r2SCAN meta-GGA predicts that the Hf-Au-In-Ga compound Hf4Au4InGa3 (P-43m) has a volume per atom of 21 Å3/atom.
r2SCAN meta-GGA predicts that the lead magnesium selenide Pb6MgSe7 (I4/mmm) has a calculated bandgap energy of 0.9 eV.
GW (G₀W₀@r2SCAN) gives Cs2PtSSe (Imm2) a calculated bandgap energy of 2.5 eV.
MACE-MPA-0 (machine-learned potential) gives the Pd-Cu-Zn compound Pd3CuZn2 (P4/mmm) (remark: without LO-TO splitting) a highest Γ-point phonon frequency of 187 cm⁻¹.
GW (G₀W₀@r2SCAN) predicts that ordered Si0.5Ge0.5 (Pmm2) has a calculated direct gap Eg,dir of 1.245 eV.
PET-OMAD-S (machine-learned potential) gives Mg3ZnSTe3 (R3m) an enthalpy of formation of -0.8 eV atom⁻¹.
In the lab, ZnS (sphalerite, F-43m) shows a band gap of 3.8 eV (p-type). DFT (PBEsol) gives zinc sulfide (R3m) (at the lattice parameters of ZnSe) a calculated direct gap Eg,dir of 1.487 eV.
DFT (PBEsol) gives the Mn-Nb-Rh compound MnNb2Rh3 (P4/mmm) (remark: not the ground state) a bulk modulus of 220 GPa.
r2SCAN meta-GGA predicts that the silver bismuth fluoride AgBiF4 (P4/mmm) (remark: without LO-TO splitting) has a highest Γ-point phonon frequency of 372 cm⁻¹.
r2SCAN meta-GGA gives the cesium potassium rubidium telluride CsKRb2Te2 (P-3m1) a Debye temperature from elastic wave velocities of 117.9 K.
PET-OMat-S (machine-learned potential) gives Na2Li4AcScP4 (C2/m) an enthalpy of formation of -0.8 eV atom⁻¹.
DFT (PBEsol) predicts that Mg4GeSiO8 (P3m1) has a hole eff. mass (directional harmonic avg.) of 3.537 mₑ, a modulus of rigidity (Hill average) of 64.47 GPa, a Young's modulus (Voigt–Reuss–Hill average) of 163.0 GPa, an elastic constant C11 of 170.8 GPa and an elastic constant C12 of 75.33 GPa.